Simulation summary

- Cr3NiB2 [Fmm2]: r2SCAN magnetic moment 0.00 μB per atom